DFT results

compound & case & theory & remark & CBM weight on Cu [%] & minority-spin CBM minus majority-spin CBM [eV] \\
\hline
CdTe:Cu (F-43m, N_Cu = 4.5×10²⁰ cm⁻³, 3.12% of Cd sites) & periodic array of neutral dopants, at the undoped r2SCAN+rVV10 lattice, no spin-orbit coupling & TASK on r²SCAN geometries & not checked against measurements & 0.9 & 0.000 \\